{"compound": "SrAl₅Ga", "space_group": "#99", "method": "r²SCAN", "volume [Å³ per atom]": 21.5}